## La4Rh7Sb6 (Im-3m)
r²SCAN results
plasma frequency: 2.22 eV
rms Fermi velocity ⟨v_F²⟩^(1/2): 2.64 ×10⁵ m/s
λ × ρ$_{0}$: 27.4 ×10⁻¹⁶ Ω m²

## Ga$_{3}$IrLa$_{2}$ (Cm)
r²SCAN results
resistivity–mean free path product along the worst axis: 35.4 ×10⁻¹⁶ Ω m²

## Ag3SnAs7 (P21/m)
r²SCAN results
theoretical E$_{gap}$: 0.21 eV

## Ca$_{2}$Cu$_{4}$Ge$_{3}$Mg (P$\bar{4}$m2)
r²SCAN results
volume-normalized absorption cross section of a small nanosphere in water (400–700 nm): 23 μm²/μm³
volume-normalized absorption cross section of a small nanosphere in water (700–1350 nm): 6.9 μm²/μm³

## SSn$_{3}$ (Pmm2)
r2SCAN+rVV10 results
Sn–S nearest-neighbor distance: 2.67 Å
nearest-neighbour Sn–Sn distance: 2.96 Å

## Ge$_{2}$Sc$_{3}$ (P4/mbm)
r²SCAN results
plasma frequency: 3.04 eV
rms Fermi velocity ⟨v_F²⟩^(1/2): 2.81 ×10⁵ m/s
λ × ρ$_{0}$: 16.3 ×10⁻¹⁶ Ω m²
lowest plasma frequency ω$_{p}$: 1.89 eV
max. plasma freq.: 3.48 eV
ρ × λ (best axis): 12.5 ×10⁻¹⁶ Ω m²

## C$_{6}$H$_{8}$ClN$_{3}$O$_{5}$ (P$\bar{1}$)
r2SCAN+rVV10 results
H–O nearest-neighbor distance: 0.97 Å
H–N nearest-neighbor distance: 1.02 Å
C–H nearest-neighbor distance: 1.08 Å
nearest-neighbour N–N distance: 1.31 Å
C–N nearest-neighbor distance: 1.36 Å
O–Cl nearest-neighbor distance: 1.44 Å

## Cu$_{4}$NiSc (F$\bar{4}$3m)
r²SCAN results
Fermi-level DOS projected onto Sc 3d orbitals (per eV per Sc atom): 1.43
Fermi-level DOS projected onto Ni 3d orbitals (per eV per Ni atom): 0.52
Fermi-level DOS projected onto Cu 3d orbitals (per eV per Cu atom): 0.21

## CaSnGeCl6 (P42nm)
r2SCAN+rVV10 results
heat of formation: -1.59 eV per atom

## As$_{3}$Ge$_{3}$Ti$_{10}$ (P$\bar{6}$2m)
r²SCAN results
lightness in the CIE L*a*b* color space: 76
CIE 1976 a* coordinate: -4
yellowness (b*): 5
CIELAB chroma C*: 6

## Mn3F8·12H2O (P-1)
r2SCAN+U+rVV10 results
occupation n_3d per Mn atom: 4.9
occupied Mn 3d band center relative to the valence band maximum: -3.54 eV
occupation n_2p per O atom: 5.1
occupied O 2p band center relative to the valence band maximum: -5.07 eV
occupation n_1s per H atom: 0.3
occupied H 1s band center relative to the valence band maximum: -8.21 eV

## lithium metaborate dihydrate (Pbca)
r²SCAN results
electron effective mass: 0.58 m₀

## V3OF5 (C2/m)
r2SCAN+U results
ΔE$_{hull}$: 31 meV/atom
calculated density: 4.10 g cm⁻³

## ScHfZrCu (P4mm)
r²SCAN results
modulus of elasticity in shear: 45.2 GPa
elastic modulus: 116 GPa
Poisson ratio: 0.28
calculated density: 7.74 g cm⁻³
bulk modulus: 89.0 GPa
universal anisotropy: 0.34

## Ca$_{4}$PtSn$_{3}$ (Pmm2)
r²SCAN results
theoretical E$_{gap}$: 0.00 eV

## CCo$_{2}$Ga$_{2}$Ni$_{4}$ (P4/mmm)
r²SCAN results
resistivity–mean free path product along the worst axis: 52.3 ×10⁻¹⁶ Ω m²

## Br$_{9}$Cs$_{3}$Li$_{2}$Pu (P$\bar{3}$m1)
r2SCAN+rVV10 results
hole effective mass in the ab plane: 1.6 m₀
m$_{h}$* along c: 32 m₀

## Bi$_{2}$CaY$_{2}$ (P4/mbm)
r2SCAN+rVV10 results
imaginary part of the dielectric constant due to interband transitions at 3 eV: 13
imaginary part of the dielectric constant due to interband transitions at 5 eV: 8.6

## As$_{4}$Ni$_{2}$Pd$_{2}$V$_{3}$ (Pm)
r²SCAN results
Fermi-level DOS projected onto V 3d orbitals (per eV per V atom): 0.97
Fermi-level DOS projected onto Ni 3d orbitals (per eV per Ni atom): 0.51
Fermi-level DOS projected onto Pd 4d orbitals (per eV per Pd atom): 0.20
Fermi-level DOS projected onto As 4s orbitals (per eV per As atom): 0.014
Fermi-level DOS projected onto As 4p orbitals (per eV per As atom): 0.20

## PuRa$_{2}$S$_{6}$ (P4$_{2}$/nmc)
r2SCAN+rVV10 results
electron effective mass: 44.00 m₀

## CuSnAs (P3m1)
r²SCAN results
main component V$_{zz}$ of the EFG tensor at Cu: 5.44 ×10²¹ V/m²
EFG asymmetry parameter η at the Cu site: 0.00
Cu NQCC (absolute value): 29.0 MHz
highest Cu NQR frequency: 14.5 MHz
main component V$_{zz}$ of the EFG tensor at Sn: 3.25 ×10²¹ V/m²
EFG asymmetry parameter η at the Sn site: 0.00

## ordered Rb$_{0.5}$Na$_{0.5}$FeCl$_{4}$ (C2/m)
r2SCAN+U+rVV10 shifted to the HSE06 gap results
direct absorption onset at α = 1 μm⁻¹: 3.73 eV
theoretical offset of the absorption onset above the band gap: 0.07 eV
direct absorption onset at α = 10 μm⁻¹: 3.88 eV
absorption coefficient at 589 nm from direct transitions: 0.00 per μm
photovoltaic efficiency limit of a 0.5 μm film from direct optical transitions: 0.5 %

## Li4NdHo3Se8 (R-3m)
r²SCAN results
in-plane electron effective mass m*$_{ab}$: 0.45 m₀
c-axis electron effective mass: 0.61 m₀

## Ta$_{4}$W$_{5}$ (P$\bar{3}$m1)
r²SCAN results
N(E$_{F}$): 0.59 per eV per atom